Calculations on BeBaCl$_{4}$ in Pnna, orthorhombic with r2SCAN+rVV10 yield an average electron effective mass of 1.50 m_0. With r2SCAN+rVV10, we obtain for Bi$_{2}$RhLa in C2/c, monoclinic a density of states at the Fermi energy of 0.59 per eV per atom. Calculations on NiPbLi$_{2}$O$_{4}$ in Imma, orthorhombic with HSE06 hybrid DFT yield a calculated E$_{g}$ (direct) of 2.31 eV and a calculated fundamental gap including spin–orbit effects of 2.33 eV. With r2SCAN+U, we obtain for Ba3NiSb2O9 in P63mc an avg. Bader charge (Ba) of 1.61 e, an avg. Bader charge (Ni) of 1.32 e, an avg. Bader charge (Sb) of 3.02 e and an avg. Bader charge (O) of -1.35 e.